## Ru atom inserted into amorphous TiB<sub>2</sub>, relaxation started from the biggest holes in the network, averaged over sites
RPBE on r2SCAN geometries results
remark: the same calculation in r2SCAN missed its lab check; a learned potential made the glass; the glass settled further at some sites; a lower path may be missing; single hops understate the barrier to diffusion
E<sub>m</sub> of the easiest single hop: 2.16 eV
E<sub>sol</sub> at the saddle point of the easiest hop, referenced to bulk Ru: 1.15 eV

## an extra Si atom in amorphous MoN, relaxed from the largest voids, mean over sites
PBEsol on r2SCAN geometries results
remark: the same calculation in r2SCAN missed its lab check; a learned potential made the glass; some hops end in hardly any well; single hops understate the barrier to diffusion
E<sub>m</sub> of the easiest single hop: 1.48 eV
E<sub>sol</sub> at the saddle point of the easiest hop, referenced to bulk Si: 0.94 eV

## an extra Sn atom in amorphous Cu50Ta50, relaxed from the largest voids, mean over sites
PBEsol on r2SCAN geometries results
remark: the same calculation in r2SCAN missed its lab check; a learned potential made the glass; other atoms move most in some hops; single hops understate the barrier to diffusion
E<sub>m</sub> of the easiest single hop: 1.16 eV

## added V atom in a-Ru<sub>50</sub>Ta<sub>50</sub>, relaxation started from the biggest holes in the network, averaged over sites
r2SCAN results
remark: this method missed its lab check; a learned potential made the glass; single hops understate the barrier to diffusion
E<sub>m</sub> of the easiest single hop: 1.35 eV

## an extra Cu atom in amorphous NbN, relaxed from the largest voids, mean over sites
RPBE on r2SCAN geometries results
remark: the same calculation in r2SCAN missed its lab check; a learned potential made the glass; the glass settled further at some sites; single hops understate the barrier to diffusion
E<sub>m</sub> of the easiest single hop: 2.08 eV
E<sub>sol</sub> at the saddle point of the easiest hop, referenced to bulk Cu: 2.82 eV

## Si atom inserted into amorphous W<sub>2</sub>C, relaxation started from the biggest holes in the network, averaged over sites
PBEsol on r2SCAN geometries results
remark: the same calculation in r2SCAN missed its lab check; a learned potential made the glass; the glass settled further at some sites; other atoms move most in some hops; single hops understate the barrier to diffusion
E<sub>m</sub> of the easiest single hop: 1.99 eV
E<sub>sol</sub> at the saddle point of the easiest hop, referenced to bulk Si: 1.96 eV

## Au atom inserted into amorphous Ru<sub>37</sub>Ta<sub>37</sub>N<sub>26</sub>, relaxation started from the biggest holes in the network, averaged over sites
PBEsol on r2SCAN geometries results
remark: the same calculation in r2SCAN missed its lab check; a learned potential made the glass; single hops understate the barrier to diffusion
E<sub>m</sub> of the easiest single hop: 1.52 eV
E<sub>sol</sub> at the saddle point of the easiest hop, referenced to bulk Au: 2.76 eV

## an extra Rh atom in amorphous ZrB2, relaxed from the largest voids, mean over sites
RPBE on r2SCAN geometries results
remark: the same calculation in r2SCAN missed its lab check; a learned potential made the glass; other atoms move most in some hops; single hops understate the barrier to diffusion
E<sub>m</sub> of the easiest single hop: 2.06 eV
E<sub>sol</sub> at the saddle point of the easiest hop, referenced to bulk Rh: 1.35 eV

## an extra Sb atom in amorphous WN, relaxed from the largest voids, mean over sites
RPBE on r2SCAN geometries results
remark: the same calculation in r2SCAN missed its lab check; a learned potential made the glass; a lower path may be missing; the glass settled further at some sites; single hops understate the barrier to diffusion
E<sub>m</sub> of the easiest single hop: 2.35 eV
E<sub>sol</sub> at the saddle point of the easiest hop, referenced to bulk Sb: 4.43 eV

## La atom inserted into amorphous TiN, relaxation started from the biggest holes in the network, averaged over sites
PBEsol on r2SCAN geometries results
remark: the same calculation in r2SCAN missed its lab check; a learned potential made the glass; single hops understate the barrier to diffusion
E<sub>m</sub> of the easiest single hop: 2.25 eV
E<sub>sol</sub> at the saddle point of the easiest hop, referenced to bulk La: 2.29 eV

## Si atom inserted into amorphous Ti<sub>35</sub>Al<sub>15</sub>N<sub>50</sub>, relaxation started from the biggest holes in the network, averaged over sites
PBEsol on r2SCAN geometries results
remark: the same calculation in r2SCAN missed its lab check; a learned potential made the glass; single hops understate the barrier to diffusion
E<sub>m</sub> of the easiest single hop: 1.60 eV
E<sub>sol</sub> at the saddle point of the easiest hop, referenced to bulk Si: 1.78 eV

## Ru atom inserted into amorphous Ni<sub>60</sub>Nb<sub>40</sub>, relaxation started from the biggest holes in the network, averaged over sites
PBEsol on r2SCAN geometries results
remark: the same calculation in r2SCAN missed its lab check; a learned potential made the glass; single hops understate the barrier to diffusion
E<sub>m</sub> of the easiest single hop: 1.43 eV

## Rh atom inserted into amorphous Ta<sub>36</sub>Si<sub>14</sub>N<sub>50</sub>, relaxation started from the biggest holes in the network, averaged over sites
RPBE on r2SCAN geometries results
remark: the same calculation in r2SCAN missed its lab check; a learned potential made the glass; the glass settled further at some sites; single hops understate the barrier to diffusion
E<sub>m</sub> of the easiest single hop: 1.26 eV
E<sub>sol</sub> at the saddle point of the easiest hop, referenced to bulk Rh: 1.23 eV

## Cu atom inserted into amorphous Zr<sub>61</sub>Ni<sub>39</sub>, relaxation started from the biggest holes in the network, averaged over sites
RPBE on r2SCAN geometries results
remark: the same calculation in r2SCAN missed its lab check; a learned potential made the glass; some hops end in hardly any well; single hops understate the barrier to diffusion
E<sub>m</sub> of the easiest single hop: 0.50 eV

## Al atom inserted into amorphous Ta<sub>50</sub>C<sub>25</sub>N<sub>25</sub>, relaxation started from the biggest holes in the network, averaged over sites
RPBE on r2SCAN geometries results
remark: the same calculation in r2SCAN missed its lab check; a learned potential made the glass; the glass settled further at some sites; single hops understate the barrier to diffusion
E<sub>m</sub> of the easiest single hop: 1.76 eV
E<sub>sol</sub> at the saddle point of the easiest hop, referenced to bulk Al: 2.04 eV

## Si atom inserted into amorphous WSi<sub>2</sub>, relaxation started from the biggest holes in the network, averaged over sites
r2SCAN results
remark: this method missed its lab check; a learned potential made the glass; single hops understate the barrier to diffusion
E<sub>m</sub> of the easiest single hop: 0.79 eV
E<sub>sol</sub> at the saddle point of the easiest hop, referenced to bulk Si: 1.32 eV

## B atom inserted into amorphous TaN, relaxation started from the biggest holes in the network, averaged over sites
PBEsol on r2SCAN geometries results
remark: the same calculation in r2SCAN missed its lab check; a learned potential made the glass; single hops understate the barrier to diffusion
E<sub>m</sub> of the easiest single hop: 1.05 eV
E<sub>sol</sub> at the saddle point of the easiest hop, referenced to bulk B: 1.33 eV

## Na atom inserted into amorphous TaC, relaxation started from the biggest holes in the network, averaged over sites
RPBE on r2SCAN geometries results
remark: the same calculation in r2SCAN missed its lab check; a learned potential made the glass; the glass settled further at some sites; single hops understate the barrier to diffusion
E<sub>m</sub> of the easiest single hop: 2.00 eV
E<sub>sol</sub> at the saddle point of the easiest hop, referenced to bulk Na: 2.91 eV

## Cu atom inserted into amorphous Ti<sub>47</sub>N<sub>33</sub>O<sub>20</sub>, relaxation started from the biggest holes in the network, averaged over sites
RPBE on r2SCAN geometries results
remark: the same calculation in r2SCAN missed its lab check; a learned potential made the glass; the glass settled further at some sites; single hops understate the barrier to diffusion
E<sub>m</sub> of the easiest single hop: 0.72 eV
E<sub>sol</sub> at the saddle point of the easiest hop, referenced to bulk Cu: 2.50 eV

## Rh atom inserted into amorphous Ru<sub>37</sub>Ta<sub>37</sub>N<sub>26</sub>, relaxation started from the biggest holes in the network, averaged over sites
r2SCAN results
remark: this method missed its lab check; a learned potential made the glass; some hops end in hardly any well; single hops understate the barrier to diffusion
E<sub>m</sub> of the easiest single hop: 1.39 eV
E<sub>sol</sub> at the saddle point of the easiest hop, referenced to bulk Rh: 2.16 eV

## Mo atom inserted into amorphous Ti<sub>38</sub>B<sub>25</sub>N<sub>37</sub>, relaxation started from the biggest holes in the network, averaged over sites
RPBE on r2SCAN geometries results
remark: the same calculation in r2SCAN missed its lab check; a learned potential made the glass; the glass settled further at some sites; single hops understate the barrier to diffusion
E<sub>m</sub> of the easiest single hop: 2.15 eV
E<sub>sol</sub> at the saddle point of the easiest hop, referenced to bulk Mo: 2.61 eV

## an extra Na atom in amorphous Ta50Si20N30, relaxed from the largest voids, mean over sites
RPBE on r2SCAN geometries results
remark: the same calculation in r2SCAN missed its lab check; a learned potential made the glass; some hops don't start from their lowest state; single hops understate the barrier to diffusion
E<sub>m</sub> of the easiest single hop: 1.79 eV
E<sub>sol</sub> at the saddle point of the easiest hop, referenced to bulk Na: 3.04 eV

## Al atom inserted into amorphous Ru<sub>72</sub>B<sub>28</sub>, relaxation started from the biggest holes in the network, averaged over sites
r2SCAN results
remark: this method missed its lab check; a learned potential made the glass; other atoms move most in some hops; single hops understate the barrier to diffusion
E<sub>m</sub> of the easiest single hop: 1.98 eV

## W atom inserted into amorphous Hf<sub>41</sub>Si<sub>11</sub>N<sub>48</sub>, relaxation started from the biggest holes in the network, averaged over sites
PBEsol on r2SCAN geometries results
remark: the same calculation in r2SCAN missed its lab check; a learned potential made the glass; single hops understate the barrier to diffusion
E<sub>m</sub> of the easiest single hop: 1.53 eV
E<sub>sol</sub> at the saddle point of the easiest hop, referenced to bulk W: 2.91 eV

## Na atom inserted into amorphous Ti<sub>42</sub>Si<sub>8</sub>N<sub>50</sub>, relaxation started from the biggest holes in the network, averaged over sites
r2SCAN results
remark: this method missed its lab check; a learned potential made the glass; other atoms move most in some hops; single hops understate the barrier to diffusion
E<sub>m</sub> of the easiest single hop: 1.81 eV
E<sub>sol</sub> at the saddle point of the easiest hop, referenced to bulk Na: 1.53 eV

## an extra Y atom in amorphous W2N, relaxed from the largest voids, mean over sites
PBEsol on r2SCAN geometries results
remark: the same calculation in r2SCAN missed its lab check; a learned potential made the glass; a lower path may be missing; the glass settled further at some sites; single hops understate the barrier to diffusion
E<sub>m</sub> of the easiest single hop: 2.55 eV
E<sub>sol</sub> at the saddle point of the easiest hop, referenced to bulk Y: 0.70 eV

## Mo atom inserted into amorphous Ti<sub>47</sub>N<sub>33</sub>O<sub>20</sub>, relaxation started from the biggest holes in the network, averaged over sites
PBEsol on r2SCAN geometries results
remark: the same calculation in r2SCAN missed its lab check; a learned potential made the glass; the glass settled further at some sites; other atoms move most in some hops; single hops understate the barrier to diffusion
E<sub>m</sub> of the easiest single hop: 1.66 eV
E<sub>sol</sub> at the saddle point of the easiest hop, referenced to bulk Mo: 2.63 eV

## Si atom inserted into amorphous TiSi, relaxation started from the biggest holes in the network, averaged over sites
r2SCAN results
remark: this method missed its lab check; a learned potential made the glass; single hops understate the barrier to diffusion
E<sub>m</sub> of the easiest single hop: 0.97 eV
E<sub>sol</sub> at the saddle point of the easiest hop, referenced to bulk Si: 1.36 eV

## Ag atom inserted into amorphous Cu<sub>50</sub>Ta<sub>50</sub>, relaxation started from the biggest holes in the network, averaged over sites
RPBE on r2SCAN geometries results
remark: the same calculation in r2SCAN missed its lab check; a learned potential made the glass; single hops understate the barrier to diffusion
E<sub>m</sub> of the easiest single hop: 1.15 eV

## Be atom inserted into amorphous TaN, relaxation started from the biggest holes in the network, averaged over sites
PBEsol on r2SCAN geometries results
remark: the same calculation in r2SCAN missed its lab check; a learned potential made the glass; single hops understate the barrier to diffusion
E<sub>m</sub> of the easiest single hop: 1.24 eV
E<sub>sol</sub> at the saddle point of the easiest hop, referenced to bulk Be: 0.61 eV

## Rh atom inserted into amorphous Pd<sub>80</sub>Si<sub>20</sub>, relaxation started from the biggest holes in the network, averaged over sites
RPBE on r2SCAN geometries results
remark: the same calculation in r2SCAN missed its lab check; a learned potential made the glass; single hops understate the barrier to diffusion
E<sub>m</sub> of the easiest single hop: 0.85 eV

## Mo atom inserted into amorphous Ru<sub>50</sub>Ta<sub>50</sub>, relaxation started from the biggest holes in the network, averaged over sites
RPBE on r2SCAN geometries results
remark: the same calculation in r2SCAN missed its lab check; a learned potential made the glass; single hops understate the barrier to diffusion
E<sub>m</sub> of the easiest single hop: 1.50 eV